Relaxed structures from a DFT study of interstitial Si near the interface of SiO2 on Si3N4

They can include metastable forms and reference structures, such as a clean host or a free molecule. Learned potentials proposed many of the starting structures, and made any amorphous part.

A periodic cell (H11N81O75Si98, charge +4), relaxed in r2SCAN:
265
Lattice="11.3 0 0 0 11.3 0 0.0291 0.0511 25.4063" pbc="T T T"
O 6.31 10.093 0.095
Si 6.907 8.583 0.2
Si 3.242 9.678 0.25
N 1.817 6.395 0.285
O 10.556 10.56 0.319
O 8.999 5.88 0.416
N 10.756 7.836 0.432
Si 9.685 2.205 0.639
O 5.021 5.896 0.79
N 4.214 8.312 0.762
N 1.713 9.218 0.84
O 11.143 2.893 0.874
Si 1.212 1.971 1.051
Si 6.141 4.762 1.062
N 3.802 11.096 1.07
N 8.351 3.049 1.245
Si 5.54 10.881 1.235
Si 3.517 3.787 1.33
Si 10.049 6.597 1.402
N 6.294 0.997 1.603
O 2.585 2.514 1.729
N 5.125 3.477 1.734
N 9.309 0.836 1.839
N 6.658 7.941 1.814
Si 1.574 6.1 1.917
Si 10.665 11.095 1.869
Si 7.811 1.553 2.032
N 11.243 5.498 1.994
N 0.698 0.87 2.234
N 2.768 4.95 2.323
Si 5.043 8.359 2.319
N 7.133 5.241 2.419
Si 1.344 9.167 2.538
Si 5.562 2.123 2.719
Si 8.069 3.85 2.73
N 5.205 10.009 2.749
Si 7.431 6.878 2.901
N 9.175 7.077 2.921
H 10.311 9.021 2.894
N 11.024 9.743 2.854
Si 3.776 11.008 2.876
N 1.528 7.522 3.026
N 7.133 2.506 3.382
Si 11.004 4.644 3.446
H 3.719 6.771 3.411
N 2.404 10.172 3.501
N 4.346 1.236 3.642
N 9.488 3.908 3.704
N 4.445 7.432 3.653
H 9.705 1.552 3.809
Si 0.717 1.725 3.814
N 0.889 3.454 3.752
Si 2.409 4.246 3.831
N 10.459 1.371 4.453
Si 9.714 6.781 4.553
N 6.877 7.215 4.588
N 2.444 5.677 4.714
N 11.197 6.029 4.651
Si 1.389 6.94 4.673
N 1.967 1.165 4.887
N 3.453 3.533 4.99
Si 3.54 1.868 5.091
Si 5.251 7.144 5.133
Si 1.891 10.741 5.067
H 7.398 2.419 5.181
N 8.58 5.558 5.303
Si 9.047 3.92 5.384
N 0.327 10.461 5.669
Si 10.277 0.364 5.755
N 9.265 7.847 5.85
N 8.022 2.707 5.95
Si 3.299 4.992 5.955
Si 7.831 6.869 5.991
N 4.855 5.678 6.057
N 1.87 7.75 6.152
N 3.07 10.198 6.236
H 10.926 4.93 6.251
N 8.907 10.759 6.269
N 5.08 8.278 6.485
H 5.54 10.678 6.493
N 10.217 4.271 6.581
N 4.174 1.572 6.691
Si 3.358 8.571 6.731
Si 9.3 9.169 6.888
Si 4.262 11.178 6.996
N 10.738 0.942 7.276
N 2.257 5.238 7.357
N 6.999 6.597 7.433
Si 0.374 10.73 7.362
Si 7.424 2.545 7.546
Si 5.771 5.319 7.483
N 6.03 3.599 7.665
Si 1.812 6.877 7.696
N 7.701 9.229 7.748
Si 6.34 8.195 7.818
Si 7.978 10.971 7.755
N 6.782 0.934 7.931
N 10.749 9.394 7.936
Si 4.626 2.613 8.084
N 1.623 0.317 8.168
Si 10.186 3.9 8.245
N 0.517 3.275 8.258
N 3.164 7.771 8.281
Si 0.501 1.587 8.388
N 8.886 2.809 8.498
Si 1.924 4.165 8.628
N 4.195 10.919 8.73
N 3.194 3.135 8.87
N 4.865 5.609 8.895
N 0.571 7.062 8.902
Si 5.639 0.473 9.238
N 8.873 11.268 9.206
Si 0.21 8.707 9.281
Si 4.267 7.11 9.435
N 5.61 8.216 9.4
N 10.146 5.016 9.523
Si 2.577 11.056 9.458
Si 9.376 1.58 9.605
N 5.063 1.956 9.724
H 5.248 5.073 9.669
N 1.658 9.643 9.878
N 11.076 1.414 9.967
N 1.648 4.938 10.147
H 9.289 5.025 10.059
Si 0.19 5.871 10.158
N 6.451 10.758 10.303
Si 3.538 2.413 10.431
Si 5.854 9.227 10.727
Si 8.035 11.286 10.696
N 2.423 1.065 10.752
N 10.822 8.815 10.853
N 8.41 1.682 10.997
N 3.789 6.674 11.047
H 8.691 7.195 11.001
Si 2.865 5.176 11.334
Si 0.587 0.996 11.406
Si 1.072 9.34 11.457
N 3.633 3.638 11.688
Si 9.868 7.682 11.732
N 4.349 9.351 11.664
N 11.081 6.398 11.773
O 6.897 8.84 11.932
Si 3.669 7.841 12.324
N 0.827 10.79 12.289
N 8.567 10.883 12.301
Si 8.995 1.303 12.542
N 1.947 8.201 12.455
N 10.713 1.73 12.614
O 2.149 5.598 12.742
Si 4.426 10.593 12.775
O 5.488 5.033 12.902
Si 1.036 6.76 12.889
Si 7.287 10.026 13.008
N 5.92 11.211 13.082
Si 4.466 3.79 13.242
N 9.494 8.338 13.279
H 10.081 9.143 13.481
O 3.164 10.896 13.648
O 7.907 1.786 13.683
O 5.286 2.454 13.683
N 4.673 7.495 13.799
Si 1.52 10.812 13.83
Si 5.925 6.224 13.916
O 7.426 6.862 13.852
Si 6.382 1.327 14.026
Si 0.099 2.117 14.115
O 0.957 3.48 14.206
O 0.582 7.003 14.427
O 1.186 0.937 14.458
O 3.476 4.183 14.488
Si 8.351 8.034 14.52
N 7.326 9.475 14.637
O 1.118 9.62 14.84
O 10.249 2.061 15.229
Si 2.113 3.83 15.315
O 6.046 5.387 15.302
Si 1.256 8.088 15.43
Si 4.355 8.13 15.426
O 6.338 0.649 15.516
O 2.817 7.764 15.625
N 4.598 9.834 15.815
Si 6.309 10.314 15.783
O 9.087 7.812 15.933
O 2.477 2.49 16.139
O 1.446 4.856 16.407
O 5.346 7.448 16.522
Si 10.476 1.852 16.82
Si 6.172 6.058 16.764
O 0.649 8.01 16.911
Si 3.497 10.642 16.926
O 0.441 0.837 17.025
Si 2.029 1.184 16.956
O 10.241 5.678 16.955
Si 9.179 6.849 17.256
O 6.754 10.035 17.321
O 9.044 1.364 17.356
O 7.652 6.299 17.353
O 10.924 3.234 17.491
Si 0.168 4.753 17.461
O 5.462 5.04 17.75
O 2.515 9.662 17.735
Si 1.255 8.76 18.235
O 4.932 2.665 18.322
O 4.56 11.312 18.293
O 7.494 3.279 18.448
O 2.479 1.493 18.5
Si 8.16 1.807 18.633
O 9.603 7.571 18.647
Si 6.164 10.755 18.632
Si 5.989 3.855 18.695
O 11.272 9.577 18.804
O 6.89 0.838 18.862
Si 3.993 1.575 18.994
O 0.532 5.096 18.993
O 1.905 7.761 19.3
Si 10.016 8.848 19.567
O 8.625 9.656 19.792
O 9.111 1.554 19.889
O 6.098 9.885 19.974
O 5.923 4.471 20.173
O 3.913 6.309 20.295
O 3.996 1.834 20.57
O 1.902 3.553 20.603
Si 0.775 4.737 20.562
Si 2.541 7.113 20.64
Si 7.444 9.797 20.924
Si 4.958 5.369 21.119
O 10.591 8.674 21.08
O 1.432 6.077 21.222
O 10.696 4.305 21.34
Si 9.002 0.935 21.383
Si 3.183 2.984 21.425
O 7.712 11.247 21.621
O 10.298 11.31 21.644
O 2.92 8.281 21.71
O 4.108 4.228 21.907
O 5.875 6.311 22.04
O 7.302 8.571 21.961
Si 10.894 9.896 22.137
O 8.949 2.295 22.253
O 1.187 10.17 22.298
Si 10.089 3.41 22.579
O 2.672 2.218 22.727
Si 6.874 7.271 22.863
Si 2.235 9.107 22.913
O 11.32 2.511 23.099
O 8.182 6.414 23.3
O 10.187 9.415 23.505
Si 1.492 2.768 23.66
O 1.549 4.45 23.695
O 9.438 4.26 23.807
O 1.296 8.083 23.757
O 3.718 6.446 23.959
O 3.264 9.751 24.012
N 6.16 7.712 24.369
Si 8.389 5.299 24.467
Si 2.577 5.399 24.532
H 9.557 1.699 24.712
O 1.652 1.77 24.934
O 6.952 4.72 25.018
Si 4.733 7.097 25.082
Si 10.001 9.24 25.084
O 3.414 4.169 25.187
Si 1.104 7.926 25.341
O 8.482 8.871 25.369

A periodic cell (H11N81O75Si98, charge +4), relaxed in r2SCAN:
265
Lattice="11.3 0 0 0 11.3 0 0.0291 0.0511 25.4063" pbc="T T T"
O 6.294 10.123 0.119
Si 6.872 8.608 0.234
N 1.794 6.454 0.31
Si 3.211 9.717 0.295
O 10.512 10.579 0.302
O 8.973 5.91 0.39
N 10.719 7.858 0.42
Si 9.652 2.237 0.652
O 4.98 5.918 0.798
N 4.184 8.351 0.807
O 11.101 2.937 0.91
N 1.672 9.257 0.858
Si 1.168 2.004 1.048
Si 6.11 4.791 1.068
N 3.778 11.132 1.087
N 8.311 3.076 1.239
Si 3.482 3.816 1.314
Si 5.512 10.904 1.258
Si 10.02 6.611 1.398
N 6.263 1.029 1.594
O 2.561 2.53 1.687
N 5.091 3.503 1.72
N 9.279 0.861 1.827
N 6.637 7.959 1.837
Si 1.545 6.128 1.936
Si 10.634 11.11 1.858
Si 7.778 1.576 2.03
N 11.217 5.512 1.987
N 0.674 0.881 2.217
N 2.731 4.962 2.325
N 7.11 5.263 2.421
Si 5.029 8.396 2.36
Si 1.311 9.185 2.557
Si 5.527 2.147 2.711
Si 8.041 3.867 2.736
N 10.987 9.763 2.848
N 5.199 10.041 2.781
Si 7.413 6.896 2.918
N 9.158 7.076 2.927
H 10.273 9.046 2.923
Si 3.757 11.021 2.881
N 1.499 7.537 3.054
N 7.098 2.53 3.38
Si 10.991 4.63 3.431
H 3.683 6.826 3.456
N 2.387 10.178 3.501
N 4.318 1.256 3.632
N 0.878 3.44 3.744
N 9.476 3.892 3.696
N 4.439 7.456 3.691
H 9.691 1.54 3.838
Si 0.707 1.708 3.819
Si 2.394 4.243 3.835
N 10.457 1.332 4.46
N 11.189 6.002 4.647
Si 9.7 6.748 4.556
N 6.874 7.224 4.613
N 2.443 5.671 4.726
Si 1.375 6.926 4.698
N 1.953 1.147 4.901
N 3.439 3.518 4.99
Si 3.529 1.854 5.096
Si 1.894 10.719 5.077
H 7.396 2.397 5.178
Si 5.252 7.136 5.161
N 8.557 5.528 5.299
Si 9.047 3.894 5.387
N 0.332 10.4 5.665
Si 10.286 0.305 5.754
N 8.036 2.661 5.941
N 9.275 7.799 5.868
Si 3.307 4.969 5.958
Si 7.83 6.843 6.01
N 4.87 5.648 6.055
N 1.866 7.711 6.193
N 3.086 10.154 6.224
H 10.929 4.897 6.251
N 8.922 10.692 6.273
H 5.561 10.635 6.446
N 5.078 8.235 6.547
N 10.228 4.23 6.58
N 4.189 1.53 6.679
Si 3.352 8.539 6.767
Si 9.312 9.109 6.916
Si 4.29 11.134 6.976
N 10.752 0.875 7.274
N 2.275 5.182 7.365
Si 0.377 10.655 7.362
Si 7.446 2.488 7.54
Si 5.792 5.267 7.479
N 7.008 6.556 7.456
N 6.054 3.546 7.657
Si 1.827 6.812 7.72
Si 7.982 10.914 7.747
N 7.708 9.173 7.763
N 6.794 0.874 7.928
Si 6.35 8.145 7.899
N 10.769 9.319 7.959
Si 4.66 2.549 8.085
N 1.635 0.228 8.151
N 0.547 3.202 8.246
Si 10.216 3.834 8.239
N 3.18 7.708 8.307
Si 0.527 1.511 8.383
N 8.912 2.748 8.483
Si 1.956 4.091 8.63
N 4.219 10.851 8.706
N 3.235 3.08 8.87
N 4.888 5.552 8.883
N 0.597 6.977 8.928
N 8.891 11.207 9.183
Si 5.658 0.386 9.254
Si 0.249 8.629 9.302
Si 2.603 10.986 9.441
N 10.188 4.927 9.54
Si 4.293 7.037 9.462
N 5.612 8.169 9.488
Si 9.398 1.515 9.588
N 5.087 1.878 9.712
H 5.253 4.996 9.65
N 1.711 9.556 9.874
N 11.094 1.333 9.952
H 9.326 4.941 10.07
N 1.685 4.835 10.162
Si 0.236 5.771 10.185
N 6.476 10.673 10.313
Si 3.561 2.316 10.423
N 2.41 1.011 10.683
Si 8.062 11.213 10.679
N 10.902 8.714 10.885
Si 5.872 9.167 10.867
N 8.434 1.621 10.978
N 3.826 6.535 11.048
H 8.781 7.085 11.02
Si 0.656 0.904 11.369
Si 2.906 5.044 11.357
Si 1.164 9.241 11.474
N 3.66 3.504 11.711
N 11.153 6.277 11.813
Si 9.959 7.569 11.752
O 7.058 8.77 11.938
N 4.476 9.209 11.949
N 8.724 10.799 12.232
Si 3.746 7.679 12.337
N 0.93 10.712 12.275
N 2.017 8.056 12.442
Si 9.085 1.22 12.489
N 10.791 1.648 12.587
O 2.209 5.437 12.784
O 5.592 4.786 12.929
Si 1.124 6.632 12.922
Si 7.465 9.97 12.997
N 6.104 11.091 13.071
Si 4.528 3.574 13.249
N 9.632 8.18 13.316
Si 4.625 10.28 13.35
H 10.178 9.018 13.498
O 5.399 2.277 13.618
O 3.256 11.119 13.57
O 8.048 1.692 13.672
N 4.65 7.108 13.777
Si 1.679 10.782 13.795
Si 6.006 6.003 13.912
O 7.457 6.78 13.884
Si 6.522 1.197 13.968
Si 0.111 1.947 14.126
O 1.131 3.189 14.223
O 0.794 6.886 14.507
Si 8.438 7.942 14.514
O 0.975 0.659 14.614
O 3.589 3.794 14.609
N 7.617 9.461 14.639
O 1.419 9.498 14.736
N 4.871 9.619 14.998
O 10.244 2.144 15.212
O 6.17 5.217 15.331
Si 4.512 7.963 15.266
Si 2.222 3.419 15.403
Si 1.474 8.042 15.415
O 6.438 0.578 15.492
Si 6.395 10.233 15.614
O 3.007 7.728 15.82
O 9.113 7.737 15.967
O 2.384 1.986 16.278
O 5.586 7.448 16.386
O 1.551 4.48 16.47
Si 6.281 6.006 16.729
Si 10.247 1.954 16.8
O 10.414 5.715 16.868
O 0.739 8.208 16.858
O 0.067 0.834 17.242
O 8.758 1.562 17.214
Si 1.64 1.016 17.341
Si 9.251 6.768 17.252
O 6.438 10.018 17.258
Si 0.217 4.677 17.427
O 7.758 6.133 17.381
O 10.756 3.262 17.567
O 2.041 10.517 17.582
O 5.396 5.151 17.74
Si 3.656 9.891 17.821
Si 1.023 9.111 18.142
O 4.729 2.762 18.307
O 4.399 0.074 18.532
Si 8 1.896 18.592
O 7.309 3.354 18.553
Si 6.074 10.795 18.618
O 2.295 1.48 18.736
Si 5.806 3.948 18.711
O 9.645 7.511 18.662
O 10.982 9.73 18.717
O 6.763 0.888 18.79
O 0.576 5.139 18.918
Si 3.854 1.689 19.094
O 2.007 8.375 19.212
Si 9.888 8.836 19.572
O 9.04 1.538 19.753
O 8.483 9.587 19.784
O 6.02 9.938 19.974
O 5.702 4.59 20.171
O 3.815 6.546 20.214
Si 0.736 4.934 20.517
Si 2.483 7.419 20.537
O 3.958 2.065 20.636
O 1.869 3.773 20.657
Si 7.355 9.861 20.941
O 1.302 6.404 20.983
O 10.581 8.752 21.036
Si 4.824 5.589 21.094
Si 8.963 1.013 21.292
O 10.666 4.5 21.303
O 7.66 0.043 21.544
Si 3.135 3.205 21.496
O 10.233 0.063 21.59
O 2.876 8.473 21.698
O 3.983 4.504 21.965
O 5.788 6.515 21.968
O 7.241 8.699 22.038
O 8.94 2.415 22.088
Si 10.831 9.964 22.135
O 1.113 10.264 22.339
Si 10.052 3.534 22.501
O 2.647 2.385 22.764
Si 6.804 7.365 22.89
O 11.284 2.63 23.005
Si 2.179 9.215 22.959
O 8.096 6.46 23.271
O 10.113 9.454 23.48
Si 1.417 2.885 23.667
O 9.371 4.326 23.742
O 1.471 4.571 23.701
O 1.264 8.145 23.766
O 3.676 6.522 23.979
O 3.223 9.825 24.049
Si 8.332 5.351 24.447
N 6.109 7.754 24.4
Si 2.539 5.473 24.549
H 9.561 1.764 24.703
O 1.539 1.842 24.902
O 6.91 4.76 25.012
Si 4.689 7.145 25.123
Si 9.957 9.259 25.074
O 3.354 4.213 25.171
Si 1.072 7.976 25.36
O 8.442 8.874 25.352

A periodic cell (H11N81O75Si98, charge +4), relaxed in r2SCAN:
265
Lattice="11.3 0 0 0 11.3 0 0.0291 0.0511 25.4063" pbc="T T T"
O 6.291 10.117 0.104
Si 6.894 8.609 0.203
N 1.803 6.423 0.308
Si 3.222 9.703 0.26
O 10.539 10.572 0.33
O 8.997 5.867 0.431
N 10.735 7.854 0.436
Si 9.659 2.228 0.644
O 4.993 5.932 0.815
N 4.196 8.339 0.77
O 11.111 2.924 0.896
N 1.697 9.237 0.861
Si 1.179 1.999 1.056
Si 6.109 4.795 1.086
N 3.78 11.121 1.08
Si 5.52 10.911 1.238
N 8.328 3.072 1.257
Si 3.489 3.809 1.337
Si 10.029 6.615 1.412
N 6.273 1.026 1.607
O 2.558 2.534 1.729
N 5.097 3.505 1.749
N 9.284 0.855 1.841
N 6.642 7.972 1.825
Si 1.554 6.124 1.935
Si 10.638 11.116 1.879
Si 7.792 1.576 2.043
N 11.225 5.522 2.012
N 0.673 0.892 2.241
N 2.743 4.969 2.336
Si 5.024 8.386 2.327
N 7.107 5.271 2.442
Si 1.323 9.189 2.558
Si 5.539 2.149 2.721
Si 8.045 3.876 2.741
N 5.181 10.039 2.751
Si 7.409 6.91 2.923
N 9.153 7.1 2.936
H 10.293 9.045 2.917
N 11.004 9.769 2.875
Si 3.749 11.037 2.881
N 1.503 7.545 3.049
N 7.107 2.53 3.389
H 3.682 6.827 3.447
Si 10.981 4.661 3.458
N 2.383 10.196 3.52
N 4.32 1.262 3.635
N 9.466 3.925 3.717
N 4.422 7.479 3.673
Si 0.691 1.737 3.823
N 0.863 3.467 3.762
Si 2.381 4.265 3.84
H 9.665 1.665 3.949
N 10.453 1.356 4.494
Si 9.682 6.792 4.574
N 6.854 7.282 4.608
N 2.408 5.693 4.727
N 11.165 6.04 4.668
Si 1.352 6.954 4.693
N 1.947 1.184 4.892
N 3.437 3.558 4.993
Si 3.516 1.894 5.076
H 7.421 2.418 5.141
Si 1.873 10.763 5.089
Si 5.231 7.204 5.154
N 8.529 5.586 5.307
Si 9.025 3.959 5.398
N 0.331 10.496 5.741
Si 10.28 0.377 5.822
N 8.036 2.696 5.925
N 9.258 7.858 5.888
Si 3.275 5.014 5.961
Si 7.805 6.905 6.01
N 4.817 5.733 6.059
N 1.838 7.75 6.179
H 10.923 4.908 6.276
N 3.027 10.211 6.273
H 5.541 10.713 6.305
N 8.924 10.751 6.332
N 5.057 8.32 6.533
N 10.208 4.251 6.588
N 4.163 1.576 6.657
Si 3.322 8.58 6.762
Si 4.298 11.179 6.918
Si 9.313 9.161 6.951
N 10.72 0.931 7.366
N 2.232 5.214 7.377
Si 0.381 10.748 7.442
Si 7.387 2.544 7.493
Si 5.753 5.342 7.459
N 6.973 6.627 7.455
N 6.003 3.62 7.559
Si 1.787 6.858 7.715
N 7.7 9.233 7.811
Si 7.985 10.972 7.797
N 6.774 0.91 7.871
Si 6.319 8.219 7.894
Si 4.62 2.628 8.014
N 10.769 9.397 8.005
Si 10.156 3.888 8.245
N 0.479 3.24 8.314
N 3.142 7.751 8.289
N 1.558 0.332 8.371
N 8.801 2.848 8.502
Si 0.401 1.576 8.556
Si 1.895 4.118 8.638
N 4.236 10.906 8.638
N 3.185 3.092 8.873
N 4.863 5.602 8.886
N 0.564 7.06 8.94
Si 5.645 0.473 9.193
Si 0.26 8.708 9.339
N 8.799 11.317 9.291
Si 4.246 7.093 9.437
N 10.113 5.008 9.52
N 5.554 8.236 9.482
Si 2.683 10.979 9.471
N 5.179 2.016 9.605
Si 9.168 1.676 9.687
H 5.271 5.08 9.657
H 9.207 5.182 9.934
N 1.753 9.58 9.946
N 10.878 1.547 10.111
N 1.594 4.893 10.15
Si 0.154 5.853 10.163
N 6.341 10.76 10.343
Si 3.715 2.417 10.389
Si 7.901 11.296 10.745
N 2.913 0.896 10.803
H 8.688 7.275 10.949
N 10.836 8.869 10.902
Si 5.755 9.243 10.856
N 8.101 1.732 11.018
N 3.732 6.62 11.013
Si 2.819 5.138 11.309
Si 1.064 9.399 11.523
Si 11.226 1.122 11.689
N 3.623 3.61 11.663
Si 9.85 7.723 11.729
N 11.031 6.408 11.768
N 4.324 9.28 11.925
O 6.909 8.855 11.958
N 0.8 10.983 12.148
Si 2.212 0.624 12.335
Si 3.621 7.735 12.317
N 8.454 10.98 12.372
N 1.909 8.195 12.489
Si 8.555 1.425 12.626
O 1.252 1.953 12.722
N 10.162 1.954 12.724
O 2.107 5.596 12.707
O 5.58 4.785 12.922
Si 0.99 6.757 12.883
Si 7.258 10.006 13.085
N 5.878 11.101 13.189
Si 4.386 3.709 13.25
N 9.434 8.361 13.277
Si 4.41 10.296 13.332
O 3.184 0.063 13.478
H 10.062 9.111 13.553
N 4.649 7.18 13.701
O 7.582 1.862 13.841
O 4.987 2.296 13.758
O 7.434 6.767 13.85
Si 11.275 2.475 13.887
Si 5.974 6.028 13.888
Si 6.118 1.221 14.138
O 0.631 3.894 14.24
O 3.348 4.173 14.441
O 0.545 6.967 14.433
Si 8.325 7.968 14.535
N 7.273 9.386 14.698
O 1.578 9.441 15.112
N 4.352 9.635 15.119
O 10.626 1.806 15.168
Si 1.963 3.847 15.239
O 6.076 5.257 15.315
Si 4.32 7.807 15.257
Si 1.352 7.85 15.524
O 6.046 0.524 15.618
O 2.067 2.243 15.568
O 2.869 7.294 15.673
Si 6.09 10.172 15.733
O 9.146 7.744 15.902
Si 2.689 10.251 16.026
O 5.406 7.405 16.386
O 1.525 4.732 16.526
Si 2.009 1.087 16.722
Si 6.213 6.005 16.746
Si 10.581 1.739 16.792
O 10.248 5.569 16.908
O 0.712 7.768 16.99
O 0.472 0.675 17.09
O 9.08 1.358 17.183
Si 9.232 6.783 17.232
O 7.691 6.274 17.313
O 6.146 9.818 17.285
O 10.981 3.138 17.456
Si 0.166 4.676 17.494
O 2.51 9.597 17.511
O 5.53 5.032 17.79
O 2.649 1.69 18.055
Si 1.32 8.699 18.206
O 5.036 2.65 18.396
O 7.545 3.187 18.447
Si 8.179 1.682 18.5
O 7.011 0.597 18.581
O 9.663 7.488 18.627
O 4.491 0.057 18.683
Si 6.072 3.83 18.733
Si 5.958 10.701 18.653
O 11.316 9.496 18.751
Si 3.991 1.571 18.939
O 0.442 5.102 19.013
O 2.058 7.838 19.317
Si 10.068 8.78 19.545
O 9.147 1.429 19.752
O 8.675 9.569 19.761
O 6.139 9.783 19.961
O 6.016 4.486 20.202
O 3.956 6.308 20.307
O 3.758 1.893 20.486
Si 0.708 4.817 20.594
O 1.79 3.616 20.654
Si 2.606 7.136 20.661
Si 7.481 9.75 20.872
Si 4.999 5.358 21.121
O 10.649 8.649 21.064
O 1.422 6.153 21.195
Si 9.032 0.904 21.281
Si 3.1 3.034 21.41
O 10.629 4.415 21.382
O 7.746 11.22 21.538
O 10.328 11.298 21.604
O 2.977 8.276 21.762
O 4.099 4.23 21.868
O 7.345 8.561 21.968
O 8.958 2.293 22.111
O 5.883 6.301 22.078
Si 10.915 9.886 22.115
O 1.206 10.167 22.287
Si 10.035 3.426 22.552
O 2.64 2.281 22.744
Si 6.881 7.283 22.872
Si 2.25 9.118 22.923
O 11.28 2.556 23.087
O 8.183 6.431 23.339
O 10.2 9.431 23.495
Si 1.447 2.811 23.662
O 1.507 4.495 23.719
O 9.34 4.208 23.805
O 1.3 8.105 23.775
O 3.7 6.466 23.974
O 3.256 9.785 24.03
N 6.148 7.733 24.378
Si 8.359 5.296 24.487
Si 2.553 5.428 24.547
H 9.542 1.716 24.718
O 1.599 1.805 24.934
O 6.915 4.747 25.045
Si 4.718 7.119 25.088
Si 9.989 9.259 25.072
O 3.391 4.196 25.196
Si 1.086 7.947 25.354
O 8.466 8.897 25.357
